First-principles data

MgScCu2 in Fm-3m was studied in LDA, where its density of states within about 0.2 eV of the Fermi level equals 0.667 states/eV per atom and its mean Fermi velocity equals 4.936 10⁵ m/s.
Within BEEF-vdW, CoTiGe in P6̄2m (+1.2% (0001) biaxial strain) (remark: doubtful: the average over energy may be far from the value at the Fermi level itself, and can even change the other way) is found to have a density of states within about 0.2 eV of the Fermi level of 0.808 states/eV per atom.